First-principles data

At the DFT (PBEsol) level, CaCo₂SiP (I4mm) shows a C33 of 192.7 GPa, a C44 of 107.4 GPa, a polycrystalline Poisson's ratio ν (Hill average) of 0.216, a polycrystalline longitudinal sound velocity of 6.983 km/s, a transverse wave speed c_T in a polycrystalline solid of 4.201 km/s and a θ_D^el of 575.3 K.
At the hybrid DFT (HSE06) level, the (11-20) surface of Mo3Ru5 (P-6m2) (4.1 Å film) shows a mean density of states in a window of roughly ±0.2 eV centred on E_F of 0.653 states/eV per atom.
According to PET-MAD-S 1.6 (machine-learned potential), Sn incorporated on the Ga sublattice in GaB₄P₅ (R3m) (1 out of 4) has a substitution energy of 1.96 eV.
At the HSE06+D3(BJ) level, a two-dimensional crystal of HfSTe (P3m1) (layer number N = 1) shows a theoretical VBM–CBM gap of 0.49 eV.